Relaxed structures from a DFT study of these cases:
- a Si dangling bond (backed by two C and one N) with added F near the interface of nitrided SiO2 on 4H-SiC(11-20)
- a Si dangling bond (backed by two C and one N) near the interface of nitrided SiO2 on 4H-SiC(11-20)

They can include metastable forms and reference structures, such as a clean host or a free molecule. Learned potentials proposed many of the starting structures, and made any amorphous part.

A periodic cell (C68FH4N12O60Si107, charge +1), relaxed in r2SCAN:
252
Lattice="10.6618 0 0 0 10.0772 0 0.2082 1.0451 27.3764" pbc="T T T"
C 2.751 2.16 0.543
Si 2.661 0.201 0.575
Si 0.979 2.911 0.602
Si 9.99 5.42 0.599
Si 8.035 0.427 0.698
Si 4.617 5.316 0.743
Si 6.223 7.845 0.682
Si 0.961 7.878 0.741
C 6.322 9.717 0.684
Si 6.289 2.88 0.755
N 0.914 4.677 0.809
N 1.03 9.639 0.833
N 7.872 2.175 0.885
N 6.237 4.633 0.871
N 4.652 7.067 0.888
N 10.036 7.17 0.858
C 8.965 4.697 2.02
Si 0.098 0.274 2.144
C 0.067 2.163 2.109
Si 8.937 2.807 2.133
Si 1.863 5.307 2.149
C 7.232 7.203 2.131
Si 9.004 7.839 2.132
C 3.642 9.69 2.114
C 8.983 9.737 2.135
Si 5.398 0.293 2.181
C 5.374 2.176 2.23
Si 3.61 2.774 2.178
C 3.62 4.672 2.193
Si 7.197 5.316 2.154
C 1.903 7.188 2.193
Si 3.674 7.785 2.183
Si 9.86 5.321 3.562
Si 2.745 0.248 3.693
Si 8.087 0.287 3.705
C 2.721 2.148 3.712
C 8.087 2.187 3.729
Si 0.948 2.785 3.69
Si 6.295 2.795 3.747
C 0.98 4.682 3.695
C 6.327 4.69 3.737
Si 4.542 5.303 3.727
C 4.546 7.204 3.749
C 9.859 7.224 3.701
Si 0.989 7.833 3.718
Si 6.324 7.829 3.709
C 0.961 9.723 3.723
C 6.309 9.72 3.716
C 8.998 4.7 5.076
Si 1.926 5.302 5.211
Si 8.962 7.865 5.226
Si 0.081 0.274 5.261
Si 5.417 0.258 5.264
C 0.072 2.167 5.253
C 5.408 2.154 5.286
Si 3.625 2.767 5.263
Si 8.971 2.795 5.259
C 3.67 4.658 5.262
Si 7.207 5.321 5.262
C 1.873 7.202 5.262
C 7.2 7.211 5.268
Si 3.653 7.825 5.273
C 3.634 9.713 5.258
C 8.96 9.737 5.257
Si 10.104 5.481 6.333
C 1.021 4.678 6.748
Si 2.741 0.266 6.81
C 2.721 2.158 6.817
C 8.069 2.169 6.844
Si 0.938 2.774 6.8
Si 6.28 2.769 6.834
C 6.313 4.661 6.842
Si 4.515 5.289 6.824
C 4.514 7.185 6.827
C 9.884 7.242 6.752
Si 6.294 7.804 6.814
Si 1 7.858 6.8
C 0.964 9.728 6.817
C 6.29 9.695 6.816
Si 8.065 10.33 6.812
F 9.112 4.752 7.414
Si 1.822 5.301 8.347
C 1.833 7.191 8.348
Si 8.953 7.762 8.349
C 5.377 2.136 8.366
C 10.693 2.15 8.365
Si 3.595 2.763 8.374
C 3.594 4.654 8.363
C 7.17 7.143 8.363
Si 3.617 7.804 8.369
C 3.608 9.694 8.362
C 8.942 9.665 8.362
Si 5.387 10.314 8.357
Si 10.722 10.314 8.374
Si 8.871 2.606 8.497
Si 7.006 5.265 8.487
C 8.668 4.452 8.841
C 2.695 2.129 9.921
Si 0.915 2.742 9.921
Si 6.216 2.723 9.941
C 0.918 4.636 9.893
Si 4.425 5.268 9.944
C 9.829 7.144 9.898
C 4.486 7.162 9.917
Si 0.949 7.789 9.901
Si 6.266 7.776 9.91
C 0.934 9.678 9.928
C 6.251 9.653 9.895
Si 8.029 10.244 9.942
Si 2.714 10.308 9.919
C 7.981 2.036 10.006
C 6.166 4.619 9.994
Si 9.825 5.268 10.05
C 1.825 7.16 11.428
C 7.156 7.154 11.438
Si 5.373 10.294 11.44
C 5.341 2.116 11.461
C 10.68 2.11 11.458
Si 3.556 2.744 11.488
Si 8.888 2.699 11.527
C 3.564 4.637 11.472
C 8.877 4.602 11.53
Si 1.798 5.254 11.46
Si 7.101 5.262 11.502
Si 3.608 7.784 11.469
Si 8.945 7.768 11.457
C 8.927 9.648 11.472
C 3.586 9.678 11.47
Si 10.701 10.285 11.495
Si 0.863 2.699 13.039
Si 6.218 2.743 13.021
C 0.895 4.603 13
Si 4.444 5.268 13.034
Si 9.81 5.253 13.029
C 9.864 7.138 12.984
C 4.527 7.151 13.031
Si 0.971 7.767 12.996
Si 6.294 7.772 13.004
C 6.268 9.664 12.973
Si 2.681 10.315 13.028
Si 8.046 10.265 13.047
C 2.635 2.122 13.064
C 7.989 2.093 13.091
C 6.227 4.634 13.063
C 0.927 9.654 13.093
N 10.547 1.981 14.345
N 5.19 2.116 14.287
N 3.457 4.602 14.34
N 1.991 7.082 14.254
N 7.299 7.111 14.299
Si 1.851 5.349 14.441
N 8.991 9.55 14.373
Si 5.322 10.431 14.401
Si 3.611 2.849 14.505
Si 7.209 5.354 14.512
Si 3.566 7.799 14.503
Si 8.912 7.792 14.47
C 3.624 9.664 14.503
Si 8.965 2.736 14.59
C 8.965 4.639 14.597
Si 10.579 10.305 14.59
H 3.114 10.018 15.409
O 6.342 10.096 15.593
O 6.43 4.902 15.846
O 0.887 5.132 15.753
O 9.62 7.085 15.775
H 8.399 2.233 15.859
O 4.175 7.293 15.917
O 3.114 2.498 16.026
Si 9.949 5.474 15.96
O 0.434 9.875 16.094
O 4.128 4.663 17.151
Si 6.387 10.004 17.18
Si 5.71 5.029 17.272
Si 3.31 3.303 17.445
O 9.501 5.016 17.438
Si 4.624 7.58 17.445
O 5.128 9.103 17.627
O 7.774 9.333 17.593
Si 0.523 9.966 17.732
O 6.388 1.403 17.781
O 5.821 6.549 17.793
O 0.36 1.44 18.125
O 1.871 3.571 18.095
O 6.38 3.982 18.291
O 1.958 9.45 18.271
O 4.196 2.482 18.534
O 3.399 7.329 18.463
O 10.078 9.127 18.579
Si 5.805 2.542 18.741
Si 0.922 2.646 19.027
Si 9.852 5.002 19.017
Si 8.524 9.267 19.018
O 0.407 6.043 19.298
Si 2.737 8.511 19.344
O 10.307 3.523 19.48
O 7.877 8.005 19.788
O 8.598 5.471 19.934
O 8.264 10.575 19.95
O 3.946 9.302 20.062
O 6.287 2.297 20.245
O 1.813 2.128 20.265
O 1.767 7.916 20.494
Si 0.649 6.785 20.724
Si 8.421 6.858 20.776
Si 7.205 1.181 20.976
O 9.891 7.396 21.227
Si 4.563 9.764 21.478
O 6.151 10.116 21.468
Si 2.361 1.824 21.739
O 3.755 1.03 21.84
O 1.044 5.69 21.856
O 7.449 6.634 22.036
O 8.055 1.945 22.128
O 1.183 0.971 22.464
O 4.295 8.569 22.535
O 2.656 3.166 22.605
O 9.693 4.098 22.617
O 7.01 4.214 22.931
Si 8.335 3.272 23.023
Si 0.191 5.143 23.122
Si 6.839 5.789 23.288
O 5.306 6.299 23.569
Si 4.95 7.879 23.834
O 10.183 6.372 23.902
O 6.4 8.54 24.041
Si 1.04 10.851 24.059
Si 2.325 3.401 24.17
O 1.21 4.551 24.221
O 10.154 10.719 24.432
O 1.939 9.601 24.511
O 8.605 2.799 24.559
O 7.701 5.986 24.657
O 1.664 2.069 24.81
Si 9.116 6.674 25.049
O 8.902 8.273 24.996
O 7.574 10.537 25.004
O 3.612 3.764 25.066
O 4.037 8.231 25.14
Si 8.913 1.343 25.173
Si 7.449 8.946 25.166
Si 2.882 9.192 25.751
O 9.596 6.149 26.505
Si 4.066 4.019 26.587
O 6.948 8.416 26.607
O 3.423 10.512 26.602
O 9.194 1.332 26.763
O 5.617 3.498 26.81
H 0.435 3.637 26.753
O 4.137 5.648 26.819
O 1.919 8.391 26.78
H 5.991 11.11 27.169

A periodic cell (C68FH4N12O60Si107, net moment 1 μB), relaxed in r2SCAN:
252
Lattice="10.6618 0 0 0 10.0772 0 0.2082 1.0451 27.3764" pbc="T T T"
C 2.745 2.153 0.548
Si 2.656 0.195 0.587
Si 0.97 2.905 0.613
Si 9.981 5.411 0.618
Si 8.03 0.424 0.709
Si 6.218 7.838 0.693
C 6.318 9.711 0.688
Si 6.286 2.875 0.763
N 0.908 4.671 0.802
Si 4.615 5.308 0.753
Si 0.955 7.868 0.752
N 1.026 9.63 0.835
N 7.87 2.171 0.883
N 6.235 4.627 0.87
N 4.645 7.061 0.886
N 10.029 7.164 0.857
C 8.962 4.692 2.032
C 0.061 2.152 2.111
Si 8.933 2.806 2.142
C 7.227 7.195 2.132
Si 9 7.83 2.14
C 3.638 9.682 2.117
C 8.979 9.729 2.135
Si 0.093 0.266 2.152
Si 5.394 0.286 2.188
C 5.369 2.169 2.232
Si 3.606 2.769 2.188
C 3.616 4.666 2.193
Si 1.856 5.291 2.155
Si 7.196 5.306 2.164
C 1.898 7.176 2.195
Si 3.668 7.775 2.19
Si 9.868 5.316 3.61
Si 2.742 0.242 3.701
Si 8.083 0.281 3.708
C 2.72 2.139 3.716
C 8.081 2.174 3.725
Si 0.946 2.778 3.695
C 0.983 4.657 3.682
C 6.31 4.685 3.736
Si 4.528 5.295 3.737
C 4.543 7.197 3.749
C 9.852 7.223 3.7
Si 0.982 7.822 3.731
Si 6.321 7.818 3.716
C 0.959 9.716 3.726
C 6.305 9.711 3.718
Si 6.293 2.793 3.751
C 8.955 4.663 5.076
Si 1.865 5.304 5.23
Si 8.966 7.862 5.237
Si 0.078 0.273 5.266
Si 5.415 0.256 5.266
C 0.07 2.163 5.26
C 5.405 2.152 5.287
Si 3.62 2.773 5.267
Si 8.96 2.794 5.26
C 3.649 4.66 5.264
Si 7.202 5.302 5.265
C 1.88 7.206 5.267
C 7.199 7.199 5.269
Si 3.652 7.821 5.276
C 3.638 9.709 5.26
C 8.955 9.736 5.257
Si 10.174 5.512 6.217
Si 2.743 0.263 6.809
C 2.728 2.148 6.818
C 8.066 2.163 6.844
Si 0.945 2.773 6.812
Si 6.28 2.77 6.831
C 1.033 4.64 6.79
C 6.301 4.658 6.844
Si 4.506 5.284 6.82
C 4.514 7.182 6.829
C 9.881 7.261 6.761
Si 6.294 7.796 6.812
Si 0.99 7.856 6.798
C 0.968 9.729 6.821
C 6.29 9.691 6.817
Si 8.065 10.33 6.813
F 9.11 4.847 7.397
Si 1.82 5.284 8.348
C 1.834 7.182 8.35
Si 8.957 7.763 8.338
C 5.379 2.134 8.368
C 10.694 2.14 8.371
Si 3.597 2.764 8.369
C 3.602 4.654 8.371
C 7.171 7.142 8.364
Si 3.615 7.798 8.366
C 3.61 9.689 8.363
C 8.94 9.669 8.366
Si 5.389 10.313 8.354
Si 10.721 10.314 8.371
Si 8.882 2.626 8.475
Si 7.018 5.261 8.475
C 8.691 4.468 8.796
C 2.698 2.128 9.921
Si 0.916 2.744 9.915
Si 6.224 2.729 9.934
C 0.921 4.636 9.906
Si 4.434 5.268 9.938
C 9.832 7.146 9.898
C 4.491 7.163 9.918
Si 0.951 7.784 9.894
Si 6.272 7.777 9.902
C 0.937 9.675 9.929
C 6.257 9.656 9.895
Si 2.715 10.308 9.913
Si 8.034 10.256 9.932
C 7.99 2.051 9.996
C 6.175 4.621 9.991
Si 9.824 5.267 10.032
C 1.829 7.16 11.429
C 7.16 7.156 11.437
Si 8.95 7.77 11.447
Si 5.377 10.296 11.432
C 5.346 2.118 11.459
C 10.684 2.11 11.459
Si 3.561 2.746 11.48
Si 8.893 2.706 11.515
C 3.571 4.638 11.472
C 8.886 4.607 11.528
Si 1.802 5.253 11.455
Si 7.11 5.262 11.491
Si 3.611 7.784 11.462
C 3.59 9.679 11.469
C 8.93 9.653 11.469
Si 10.704 10.286 11.487
Si 0.866 2.7 13.033
Si 6.223 2.745 13.014
C 0.9 4.604 13.004
Si 4.449 5.269 13.027
Si 9.816 5.255 13.019
C 9.869 7.141 12.982
C 4.532 7.152 13.031
Si 0.976 7.767 12.99
Si 6.299 7.774 12.996
C 6.273 9.666 12.971
Si 2.685 10.316 13.021
Si 8.05 10.268 13.037
C 2.639 2.123 13.062
C 7.993 2.095 13.087
C 6.233 4.636 13.061
C 0.931 9.655 13.093
N 10.552 1.983 14.346
N 5.196 2.118 14.286
N 3.464 4.604 14.342
N 1.994 7.084 14.257
N 7.303 7.114 14.298
Si 1.856 5.35 14.437
N 8.993 9.553 14.373
Si 5.325 10.432 14.391
Si 3.615 2.851 14.495
Si 7.214 5.356 14.503
Si 3.57 7.801 14.496
Si 8.917 7.793 14.462
C 3.629 9.665 14.499
Si 8.969 2.738 14.581
C 8.97 4.642 14.594
Si 10.582 10.307 14.581
H 3.117 10.021 15.404
O 6.338 10.098 15.593
O 6.436 4.909 15.844
O 0.893 5.137 15.755
O 9.621 7.089 15.775
H 8.403 2.239 15.852
O 4.174 7.3 15.919
O 3.119 2.501 16.023
Si 9.954 5.478 15.951
O 0.433 9.881 16.095
O 4.131 4.668 17.154
Si 6.388 10.006 17.176
Si 5.714 5.034 17.265
Si 3.313 3.305 17.437
O 9.509 5.024 17.437
Si 4.625 7.584 17.444
O 5.131 9.106 17.635
O 7.774 9.335 17.593
Si 0.523 9.969 17.728
O 6.394 1.404 17.783
O 5.821 6.552 17.795
O 0.364 1.442 18.133
O 1.878 3.572 18.096
O 6.382 3.987 18.287
O 1.955 9.451 18.272
O 4.199 2.484 18.528
O 3.404 7.334 18.469
O 10.078 9.132 18.581
Si 5.807 2.546 18.736
Si 0.928 2.65 19.029
Si 9.859 5.008 19.013
Si 8.523 9.271 19.017
O 0.414 6.048 19.302
Si 2.738 8.517 19.346
O 10.315 3.529 19.48
O 7.878 8.009 19.789
O 8.605 5.477 19.932
O 8.262 10.577 19.95
O 3.942 9.314 20.065
O 6.287 2.304 20.241
O 1.817 2.134 20.271
O 1.771 7.919 20.498
Si 0.651 6.79 20.728
Si 8.423 6.861 20.776
Si 7.204 1.188 20.975
O 9.893 7.404 21.226
Si 4.561 9.769 21.482
O 6.149 10.125 21.468
Si 2.358 1.829 21.748
O 3.753 1.035 21.849
O 1.041 5.698 21.863
O 7.45 6.636 22.034
O 8.056 1.954 22.122
O 1.18 0.972 22.467
O 4.297 8.569 22.531
O 2.653 3.17 22.613
O 9.694 4.102 22.62
O 7.011 4.219 22.928
Si 8.334 3.276 23.027
Si 0.188 5.149 23.132
Si 6.839 5.793 23.29
O 5.304 6.301 23.561
Si 4.945 7.88 23.838
O 10.175 6.376 23.906
O 6.396 8.539 24.041
Si 1.034 10.851 24.064
Si 2.323 3.404 24.182
O 1.211 4.558 24.225
O 10.146 10.722 24.427
O 1.936 9.603 24.511
O 8.601 2.799 24.558
O 7.699 5.988 24.656
O 1.653 2.073 24.81
O 8.895 8.275 24.995
O 7.568 10.538 24.99
O 3.611 3.761 25.073
Si 9.113 6.677 25.064
O 4.026 8.232 25.134
Si 8.906 1.342 25.179
Si 7.442 8.948 25.173
Si 2.874 9.192 25.761
O 9.589 6.148 26.511
Si 4.062 4.014 26.602
O 6.938 8.418 26.607
O 3.416 10.513 26.602
O 9.184 1.324 26.763
O 5.613 3.492 26.812
H 0.435 3.627 26.758
O 4.136 5.643 26.82
O 1.909 8.388 26.778
H 5.984 11.105 27.176

A periodic cell (C68FH4N12O60Si107, charge +1), relaxed in HSE06:
252
Lattice="10.6618 0 0 0 10.0772 0 0.2082 1.0451 27.3764" pbc="T T T"
Si 2.66 0.196 0.594
C 2.75 2.156 0.566
Si 0.98 2.908 0.626
Si 9.991 5.418 0.615
Si 8.032 0.427 0.715
Si 6.225 7.841 0.703
C 6.322 9.714 0.703
Si 6.284 2.875 0.779
N 0.912 4.672 0.829
Si 4.62 5.309 0.767
Si 0.965 7.875 0.76
N 7.865 2.171 0.911
N 6.235 4.626 0.894
N 4.659 7.058 0.911
N 10.043 7.164 0.881
N 1.032 9.634 0.855
C 8.965 4.692 2.033
C 0.065 2.158 2.125
C 7.237 7.197 2.146
Si 9.008 7.833 2.148
C 3.644 9.684 2.128
C 8.986 9.732 2.147
Si 0.099 0.269 2.161
Si 5.399 0.288 2.197
C 5.37 2.17 2.249
Si 3.608 2.768 2.194
Si 8.935 2.802 2.151
C 3.619 4.667 2.211
Si 1.862 5.303 2.165
Si 7.199 5.31 2.172
C 1.909 7.182 2.207
Si 3.679 7.779 2.199
Si 9.861 5.316 3.571
Si 2.746 0.243 3.703
Si 8.088 0.283 3.714
C 2.719 2.142 3.724
C 8.086 2.183 3.742
Si 0.947 2.78 3.702
C 0.979 4.678 3.708
C 6.328 4.685 3.75
Si 4.545 5.298 3.738
C 9.863 7.218 3.714
Si 0.992 7.827 3.728
Si 6.328 7.824 3.719
C 0.963 9.717 3.735
C 6.311 9.715 3.727
Si 6.295 2.79 3.759
C 4.551 7.199 3.761
C 8.998 4.696 5.085
Si 1.932 5.297 5.217
Si 8.964 7.863 5.233
Si 0.082 0.27 5.269
Si 5.418 0.254 5.27
C 5.407 2.149 5.293
C 0.071 2.162 5.261
Si 3.625 2.762 5.269
Si 8.971 2.791 5.268
C 3.673 4.652 5.268
Si 7.209 5.317 5.271
C 1.877 7.197 5.268
C 7.204 7.207 5.274
Si 3.656 7.821 5.28
C 3.636 9.709 5.264
C 8.961 9.734 5.263
Si 10.11 5.48 6.331
C 1.025 4.674 6.749
Si 2.742 0.262 6.812
C 2.721 2.154 6.819
C 8.068 2.165 6.846
Si 0.94 2.77 6.802
Si 6.28 2.765 6.836
C 6.315 4.657 6.843
Si 4.518 5.285 6.826
C 4.518 7.181 6.829
C 9.887 7.241 6.755
Si 6.296 7.8 6.816
Si 1.003 7.855 6.802
C 0.966 9.725 6.82
C 6.291 9.692 6.819
Si 8.065 10.327 6.814
F 9.132 4.744 7.428
Si 1.825 5.298 8.345
C 1.837 7.187 8.345
Si 8.955 7.761 8.346
C 5.376 2.132 8.364
C 10.692 2.145 8.362
Si 3.596 2.759 8.373
C 3.597 4.65 8.36
C 7.174 7.14 8.359
Si 3.62 7.8 8.368
C 3.609 9.69 8.359
C 8.943 9.664 8.36
Si 5.388 10.311 8.356
Si 10.723 10.312 8.373
Si 8.871 2.6 8.495
Si 7.009 5.262 8.484
C 8.677 4.453 8.819
C 2.695 2.125 9.915
Si 0.916 2.739 9.914
Si 6.217 2.72 9.934
C 0.919 4.633 9.884
Si 4.428 5.264 9.938
C 9.832 7.14 9.89
C 4.49 7.158 9.91
Si 0.951 7.786 9.893
Si 6.269 7.773 9.902
C 6.253 9.65 9.889
C 0.935 9.674 9.923
Si 8.029 10.241 9.936
Si 2.715 10.305 9.913
C 7.98 2.032 10
C 6.169 4.615 9.987
Si 9.825 5.263 10.044
C 5.34 2.112 11.449
C 10.678 2.105 11.445
Si 1.8 5.25 11.448
C 1.83 7.155 11.414
C 7.16 7.151 11.425
Si 8.948 7.764 11.444
Si 5.375 10.291 11.43
Si 3.556 2.74 11.479
Si 8.888 2.695 11.516
C 3.565 4.633 11.46
C 8.878 4.599 11.52
Si 7.104 5.258 11.491
Si 3.611 7.779 11.46
C 8.929 9.645 11.461
C 3.589 9.674 11.459
Si 10.702 10.281 11.486
C 2.634 2.119 13.049
Si 0.861 2.693 13.022
Si 6.218 2.739 13.005
C 0.894 4.598 12.982
C 6.228 4.63 13.05
Si 4.445 5.264 13.018
Si 9.811 5.25 13.013
C 4.532 7.146 13.018
C 9.871 7.134 12.964
Si 0.976 7.763 12.977
Si 6.299 7.769 12.987
C 6.273 9.661 12.961
Si 2.683 10.312 13.012
Si 8.05 10.263 13.033
C 7.988 2.09 13.077
C 0.929 9.651 13.081
N 1.997 7.077 14.228
N 10.544 1.976 14.322
N 5.186 2.111 14.264
N 3.455 4.598 14.318
N 7.308 7.107 14.272
Si 1.853 5.347 14.416
Si 8.917 7.787 14.444
N 8.995 9.545 14.354
Si 5.322 10.429 14.383
Si 3.611 2.848 14.486
Si 7.214 5.354 14.493
Si 3.567 7.798 14.485
C 3.625 9.661 14.482
Si 8.968 2.735 14.569
C 8.968 4.638 14.581
Si 10.579 10.304 14.576
H 3.116 10.016 15.387
O 6.331 10.1 15.584
O 0.888 5.137 15.725
O 9.623 7.086 15.747
H 8.406 2.234 15.839
O 6.433 4.919 15.829
Si 9.955 5.48 15.939
O 4.159 7.301 15.906
O 3.121 2.505 16.009
O 0.429 9.893 16.087
O 4.131 4.665 17.127
Si 5.707 5.038 17.25
Si 6.369 10.008 17.171
Si 3.313 3.308 17.426
O 9.518 5.04 17.423
Si 4.609 7.585 17.432
O 5.108 9.108 17.609
O 7.745 9.334 17.603
Si 0.519 9.973 17.726
O 6.377 1.408 17.766
O 5.807 6.555 17.774
O 0.383 1.443 18.13
O 1.879 3.571 18.084
O 6.379 3.99 18.263
O 1.938 9.433 18.274
O 4.198 2.494 18.515
O 3.393 7.33 18.455
O 10.057 9.151 18.561
Si 5.805 2.554 18.721
Si 0.929 2.658 19.023
Si 9.857 5.014 19.002
Si 8.51 9.282 19.017
O 0.415 6.039 19.307
Si 2.729 8.502 19.344
O 10.305 3.53 19.451
O 7.885 8.019 19.797
O 8.602 5.486 19.912
O 8.252 10.587 19.949
O 3.937 9.29 20.063
O 6.288 2.316 20.223
O 1.801 2.165 20.283
O 1.77 7.903 20.498
Si 0.65 6.778 20.732
Si 8.425 6.861 20.769
Si 7.194 1.202 20.967
O 9.894 7.388 21.229
Si 4.555 9.772 21.47
O 6.136 10.143 21.456
Si 2.355 1.84 21.747
O 3.737 1.031 21.823
O 1.038 5.689 21.87
O 7.453 6.63 22.027
O 8.04 1.968 22.118
O 1.18 0.99 22.478
O 4.304 8.586 22.539
O 2.677 3.166 22.624
O 9.682 4.111 22.641
O 7.003 4.227 22.943
Si 8.322 3.282 23.029
Si 0.187 5.148 23.138
Si 6.841 5.804 23.287
O 5.311 6.319 23.567
Si 4.948 7.894 23.839
O 10.196 6.377 23.928
O 6.396 8.548 24.061
Si 1.035 10.865 24.07
Si 2.332 3.405 24.183
O 1.212 4.548 24.224
O 10.152 10.738 24.447
O 1.924 9.613 24.528
O 8.583 2.795 24.559
O 7.708 6 24.652
O 1.667 2.077 24.819
O 8.9 8.277 25.015
O 7.574 10.535 25.023
O 3.608 3.77 25.092
Si 9.119 6.681 25.064
O 4.024 8.246 25.136
Si 8.904 1.349 25.185
Si 7.447 8.947 25.185
Si 2.872 9.2 25.761
O 9.593 6.157 26.522
Si 4.065 4.018 26.612
O 6.947 8.421 26.626
O 3.414 10.513 26.619
O 9.181 1.349 26.773
O 5.612 3.495 26.835
H 0.442 3.637 26.773
O 4.139 5.643 26.845
O 1.917 8.397 26.794
H 5.992 11.104 27.189
